DFT results

Formula & Space group & Case & Method & Remark & Theoretical direct band gap [eV] \\
\hline
HgZnSe2 (mercury zinc selenide) & P3m1 & using the HgZnS2 cell parameters & PBE & doubtful: the gap is so narrow that the bands may be crossed or inverted & 0.080 \\
HfSi3O8 & P2/m & - & GW (G0W0 from PBE) & - & 3.882 \\
cubic perovskite SnMgO3 & - & - & PBEsol0 & - & 4.144 \\
Al4PSb3 & Pmm2 & +2% (001) biaxial strain, out-of-plane dimension fixed & PBEsol & - & 0.593 \\